Simulation summary

formula	space group	functional	thermoelectric power of the undoped crystal at 900 K with density-of-states scattering [μV/K]
CdIn2GeN4	I-42m	HSE06 with spin–orbit coupling	-584